Crystal	Case	Theory	Remark	A_iso(¹H) [MHz]	¹H hyperfine coupling tensor principal component (smallest in magnitude) [MHz]	Principal value of A(¹H) with the second-largest magnitude [MHz]	Largest-magnitude principal value of the ¹H hyperfine tensor [MHz]
a-InGaZnO4 at a low density of 5.24 g/cm³	H atom (neighbours Zn at 1.56 Å (which has 2 O), Zn at 1.99 Å (4 O); nearest O at 2.50 and 2.64 Å) at an O vacancy with one H 2.5 Å away (charge 0; as H on metal; the missing O was bonded to 1 Ga and 2 Zn; the metals nearest to the vacant site are Ga at 1.7 Å, Zn at 1.8 Å, Zn at 2.2 Å, Ga at 3.5 Å and Zn at 3.6 Å)	LAK on r²SCAN geometries	not checked against measurements; a learned potential made the glass; this form is never the stable one in HSE06	75.4	73.3	73.7	79.3